{"compound": "Li2AlGaTeSe3", "space_group": "P1, #1", "method": "HSE", "remark": "doubtful: it includes the strain energy of another functional's geometry", "ΔE_mix vs. Pc Li2AlGaTe4 and Pc Li2AlGaSe4 [meV per atom]": 10.22}